Simulation summary

Within r2SCAN, Al2 As3 P1 Sr3 [C2, no. 5] is found to have an energy of formation of -1.19 eV per atom.
Within AM05, Cu1 Ni1 Ru1 Ta1 [Pmmm, no. 47] is found to have an energy of formation of -0.21 eV per atom.